Computed values

## Au2ZnAgPd4In4 (Cm)
AM05 results
remark: doubtful: it includes the strain energy of another functional's geometry
enthalpy of mixing ΔH_mix from the P3m1 end members AuAgPd2In2 and AuZnPd2In2: -0.753 meV per atom